Ti5Re4Zn in P4/mmm / r2SCAN / G: 75 GPa / Young's modulus E: 200 GPa
chalcopyrite AgAlTe2 / HSE06 with spin-orbit coupling where it matters, averaged at 300 K, over all directions / HSE06 mean hole effective mass m_h*: 0.51 m₀